Computed values

B migration by the interstitial mechanism in TaN (space group P-62m) (at rest B takes a site of N and pushes that atom out, at the highest saddle for diffusion in three dimensions, B next to 1 N, host N displaced off the lattice sites) was studied in r2SCAN, where its lowest of the three local vibrational mode energies of B (host atoms fixed) equals 89 meV, its intermediate ħω of the three localized B modes in a rigid host lattice equals 89 meV and its highest vibrational mode energy ħω of B (host atoms fixed) equals 138 meV. Interstitial B (Bᵢ) in cobalt monosilicide (space group P2₁3) (energetically preferred site, B with 3 Si and 4 Co neighbors) was studied in r2SCAN, where its lowest of the three local vibrational mode energies of B (host atoms fixed) equals 75 meV, its intermediate ħω of the three localized B modes in a rigid host lattice equals 92 meV and its highest vibrational mode energy ħω of B (host atoms fixed) equals 92 meV.